Compound & Symmetry & Case & Method & Result \\
\hline
cubic AuBa$_{2}$ & Fd$\bar{3}$m & - & SevenNet-0 (machine-learned potential) & bulk modulus 15 GPa \\
cubic Rh$_{3}$Ti & Pm$\bar{3}$m & Ti-site Lu, 25% Lu doping & TM & density of states within about 0.4 eV of the Fermi level 0.925 states/eV per atom \\